When HfW2O8 (space group P213) is calculated with PBEsol (remark: with most of the surface rearranged), the largest {hkl} Wulff area fraction is 42 %, the flatness of the Wulff construction is 1, the elongation of the equilibrium crystal shape is 1, the sphericity of the Wulff shape is 0.95 and the ΔE_f (5 nm particle) is -2.436 eV/atom.
When B2 K1 Na1 O5 Zn1 (space group #2) is calculated with r2SCAN, the largest {hkl} Wulff area fraction is 41 %, the flatness of the Wulff construction is 1.29, the elongation of the equilibrium crystal shape is 2.16 and the sphericity of the Wulff shape is 0.78.
When Cu2 Hg1 S3 Se1 Sn1 (space group #8) is calculated with r²SCAN+rVV10 (remark: 33% if the elements aren't told apart), the largest {hkl} Wulff area fraction is 20 %.
We ran r2SCAN on Li2 Na1 Nb1 O12 Si4 (space group #5) and found that its largest {hkl} Wulff area fraction is 84 %.